Simulation summary

When an O atom (in C3H9O5Si; bonded to 2 O) of the adsorbed product of the step O-SiMe(OMe)2* + O3 → O-Si(OMe)2(OOOMe)* (earlier: SiMe(OMe)3 binds at O-H and loses OMe as MeOH) on (101) face of alpha-cristobalite SiO2 carrying 4.9 hydroxyls per square nanometre as single silanols (at a coverage of 0.61/nm²) is calculated with r2SCAN+rVV10 (remark: the product may have lower forms), the minimum O–O bond length is 1.38 Å, the max. O-O bond distance is 1.52 Å and the height relative to the topmost heavy atom of the surface before adsorption is 2.4 Å.